Computed values

We ran HSEsol on iron diboride (FeB2) (space group Pmmn) and found that its DOS within ~0.4 eV of EF is 0.109 states/eV per atom.

We ran r2SCAN meta-GGA on Cs2K2BeBi2 (space group R-3m) and found that its conduction-band effective mass is 0.25 m₀.